DFT results

At the DD-RSH-CAM level, Nb on B's site in Al7BN8 in Cm (an ordered alloy) shows a distance from the Nb atom to its nearest neighbour, N (charge +2) of 1.93 Å, a displacement of the Nb atom from the lattice site (charge +2) of 0.14 Å, a distance from the Nb atom to its nearest neighbour, N (charge +1) of 1.96 Å, a displacement of the Nb atom from the lattice site (charge +1) of 0.25 Å, a distance from the Nb atom to its nearest neighbour, N (charge 0) of 2.08 Å and a displacement of the Nb atom from the lattice site (charge 0) of 0.32 Å.